Computed values

YWN3 (R3c); DFT-HSE06; computed band-gap energy 2.51 eV
Ba2Cu2SbP (P-6m2); DFT-HSE06; computed band-gap energy 0.00 eV
Cs3P6N11 (P4_132); DFT-HSE06; computed band-gap energy 5.49 eV
AlCr2VO6 (R3); r²SCAN+U; computed band-gap energy 1.58 eV
La3Au4Si4 (Immm); DFT-r2SCAN; computed band-gap energy 0.00 eV
Mg3Cu8Sn (R3m); DFT-r2SCAN; computed band-gap energy 0.00 eV
RbAg5Se3 (P4/nbm); DFT-HSE06; computed band-gap energy 0.00 eV
Au5Sb (P-62m); DFT-HSE06; computed band-gap energy 0.00 eV